formula; space group; system; method; remark; q (only stable state) [e]
hexagonal GaN; -; Al_Ga defect; HSE; shallow levels aren't counted; 0
anatase O2Ti; -; nearest-neighbor H_i–Nb_Ti pair; HSE; shallow levels aren't counted; 2
zincblende AsGa; -; nearest-neighbor C_As–C_As pair; HSE; shallow levels aren't counted; -2
diamond cubic Si; #227; nearest-neighbor Li_i–Sn_Si pair; HSE; shallow levels aren't counted; 1
4H-CSi; -; nearest-neighbor N_C–Al_Si pair; HSE; shallow levels aren't counted; 0
InGaZnO4; P2/m; Al on Zn's site next to Ga on Zn's site, an ordered alloy; HSE; shallow levels aren't counted; 2
zincblende GaP; #216; Se_P defect; HSE; shallow levels aren't counted; 1
alpha-OSn; #129; In_Sn defect; HSE; shallow levels aren't counted; -1
zinc-blende CdTe; F-43m; I on Te's site; HSE; shallow levels aren't counted; 1
CuAu-I ordered In0.5Ga0.5As; -; nearest-neighbor Zn_Ga–Si_Ga pair, ordered alloy; HSE; shallow levels aren't counted; 0
argutite (GeO2); -; nearest-neighbor Si_Ge–Si_Ge pair; HSE; shallow levels aren't counted; 0
zincblende Si0.5Ge0.5; #216; O_i defect, ordered alloy; HSE; shallow levels aren't counted; 0
beta-Ga2O3; -; nearest-neighbor Zr_Ga–Si_Ga pair; HSE; shallow levels aren't counted; 2
zincblende AlAs; -; nearest-neighbor Si_Al–Be_Al pair; HSE; shallow levels aren't counted; 0
cubic InP; #216; nearest-neighbor Se_P–Cd_In pair; HSE; shallow levels aren't counted; 0
molybdenite (MoS2); #194; nearest-neighbor W_Mo–O_S pair; HSE; shallow levels aren't counted; 0